At the HSE06 level, diffusion of interstitial Fe in 3C-SiC (path: the lowest for long-range travel, charge +2) (remark: a change of spin could lower the barrier; not checked against measurements) shows a minimum eigenvalue of ΔPij = Pij(saddle) − ⟨Pij(ground state)⟩, averaged over orientations, P being the elastic dipole tensor (positive for expansion) of 0.2 eV, a middle principal value of the elastic dipole difference between the transition state and the orientational average of the ground state, positive for expansion of 12.8 eV and a maximum eigenvalue of the elastic dipole difference P_saddle − ⟨Pgs⟩, with ⟨ ⟩ the average over orientations (positive = expansive) of 23.8 eV.
At the PBEsol on HSE06 geometries level, S on N's site next to a vacancy of B in BN [F-43m] (charge -1, spin 1/2, about C3v symmetry, nucleus: B with 4 N at 1.49 to 1.58 Å, 2.83 Å from the atom with the most spin, mean of 6 alike) shows a ¹¹B isotropic HFCC of -3.79 MHz, an A_dip(¹¹B) (A∥ = A_iso + 2A_dip) of 0.87 MHz, an e²qQ/h for ¹¹B of -0.88 MHz and a spin-up minus spin-down electron count in the atom's Voronoi cell of -0.001 electrons.
At the r2SCAN molecular dynamics level, the recoil ejection of SiF3 from the surface of Si(110):H (1 H per top Si) + 3.2 HF/nm² (outward momentum normal to the surface imparted to the entire SiF3 moiety, attached via 1 Si–Si bond with its Si lying 0.97 Å beneath the topmost atom, 1.25 nm² simulation cell, 0 K) (remark: this method missed its lab check on differences between elements' cohesive energies; the threshold for a recoil of one of its atoms alone could be quite different) shows a threshold recoil energy of 5.44 eV and a recoil-threshold to frozen-atom-removal energy ratio of 1.68.
At the rev-vdW-DF2 level, an ordered monolayer of the phosphonic acid C11H26NO3P (R-PO(OH)2 → RPO3H* + H*, R = 11-aminoundecyl, H* on a surface anion) on bare rutile SnO2(110) (2.33 molecules per nm², 1 per cell) (remark: this kind of calculation missed its lab check; sensitive to the slab's thickness; such changes were mostly too negative; protons moved, so the layer isn't quite the equation's product; may be far off, as the layer closes the slab's gap) shows a work function shift relative to the uncoated surface, from the vacuum potential step in the absence of band bending of -1.44 eV.
According to rev-vdW-DF2, the band of the O-H stretch of hydrogen-bonded OH bonded to Si (one mode per cell) at the reacting site after the step O-Mo(NMe2)3* → O-MoH(NMe2)2* + MeN=CH2 (earlier: Mo(NMe2)4 binds at O-H and loses NMe2 as HNMe2) on α-cristobalite SiO2(101) slab bearing 4.9 single silanols (≡Si-OH) per square nanometer of surface (cell covering 1.6 square nanometres) (remark: not checked against measurements; the product may have lower forms) has an IIR per cell (E ⊥ surface) of 240 km/mol.
According to transition-state theory on r2SCAN+rVV10, the reaction SiH3* → SiH2* + H* (decomposition of an adsorbed fragment; the group's H moves to a surface Al atom that is two bonds from its site, and its Si atom bonds to a surface As atom that is three or more bonds from its site) at two bonded surface atoms (Al-SiH3 and As-H) on otherwise uncovered AlAs(110) (calculated in a cell of 1.36 square nanometers) (remark: this method missed its lab check on barriers) has a log₁₀[k(400 °C)/s⁻¹] for the barrier-crossing step of 5.5, a log₁₀[k(550 °C)/s⁻¹] for the barrier-crossing step of 6.6 and a log₁₀[k(700 °C)/s⁻¹] for the barrier-crossing step of 7.4.
At the G0W0@ωB97X-D3(BJ)//ωB97X-D3(BJ) level, gaseous ZnO (name: zinc monoxide) (remark: not checked against measurements; spin-contaminated) shows an EB of occupied level 8 (numbered from the HOMO, degenerate levels grouped) of 27.2 eV and an EB of occupied level 9 (numbered from the HOMO, degenerate levels grouped) of 28.8 eV.
According to GGA-PBEsol, the band of the antisymmetric Ti-N stretch of N bonded to two C and Ti (mixed with the rock of CH3 bonded to N; one mode per cell) at the reacting site after the step Ti(NMe2)4 → Ti(NMe2)3* + NMe2* on (2×2)-O/Ru(0001), 0.25 ML in hcp hollow sites (cell covering 1.0 square nanometres) (remark: the product may have lower forms) has a ⟨d⟩ of the stretching bonds of 1.949 Å.